compound; case; method; remark; (2+/0) defect level below the bottom of the conduction band [eV]; (2+/0) defect level above the top of the valence band [eV]
self-trapped hole center in a-InGaZnO4 (peroxide configuration, q = +2); on atoms within a few Å of an O site at the top of the valence band, originally bonded to Zn at 1.91 Å, In at 2.04 Å, In at 2.10 Å; DD-PBE0; "a learned potential made the glass; not checked against measurements, and a related check on crystals missed; one site in one model"; 1.97; 1.46